* monoclinic HfO2 (P21/c), P on O's site, on the O site with 3 Hf neighbours at a mean 2.08 Å, net spin 1 μB at charge +6 and 0 μB at charge +5, in a metastable form at charge +5: HISS (remark: it has rearranged away from the named sites; one charge is never the lowest (negative U); an unsure charge correction; one vibration describes it poorly; such barriers missed their lab check, and real ones can be far lower) Marcus barrier height for electron trapping at the defect with charge +6 0.53 eV